Simulation summary

Crystal & System & Method & Remark & ¹¹⁵In isotropic hyperfine constant [MHz] & b(¹¹⁵In) (A∥ = a + 2b) [MHz] \\
\hline
bixbyite In₂O₃ & substitutional Mo on the In site (Mo_In), charge +1, spin 1, on the In site with 6 O at a mean 2.19 Å, about C2 symmetry, nucleus: In with 6 O at 2.17 to 2.26 Å, 3.82 Å from the atom with the most spin, mean of 2 alike & HSE06 & the isotropic part lacks core polarization & 16.1 & 0.71 \\